1. MgAl2O4 spinel (space group Fd-3m), -1% biaxial strain in the (110) plane: r2SCAN mean electron mass 0.40 m_e
2. C6H8N2O2 (space group P21/c): rVV10 mean electron mass 2.52 m_e
3. calcium squarate (space group I41/amd): r2SCAN mean electron mass 2.07 m_e
4. Cu3AgNb4O12 (space group P1), at 7.5 GPa: r2SCAN mean electron mass 0.98 m_e
5. Ir4Bi4TeS3 (space group R3): PBEsol mean electron mass 0.37 m_e
6. Sr2TeI2 (space group R-3m): vdW-DF-cx mean electron mass 0.57 m_e
7. zincblende Si0.5Sn0.5, (111) biaxial strain, ε_∥ = +1.5%, ε_⊥ = 0: PBEsol (remark: doubtful: the gap is so narrow that the bands may be inverted) mean electron mass 0.12 m_e
8. Hg3AsCl3 (space group Pm): HSE06 mean electron mass 0.16 m_e
9. BaMgSbH (space group P4/nmm): SCAN+rVV10 mean electron mass 0.43 m_e
10. Mg2CdZnTe4 (space group Cm), -1.5% uniaxial strain along [001]: HSE06 mean electron mass 0.16 m_e
11. copper cyanide (space group R3m): HSE06+D3 (remark: doubtful: it relaxed to a cell whose proportions differ from the given one's by over 8%) mean electron mass 0.64 m_e
12. CS2 (space group Pnma): LDA (remark: doubtful) mean electron mass 1.76 m_e
13. ordered Si0.5Ge0.5 (space group P3m1): rVV10 mean electron mass 0.26 m_e
14. CH6BF4N3 (space group R3m): rVV10 mean electron mass 0.81 m_e
15. CaInAlSe4 (space group I-4): HSE06 mean electron mass 0.29 m_e
16. Ba2HfOS3 (space group Immm): vdW-DF-cx mean electron mass 0.54 m_e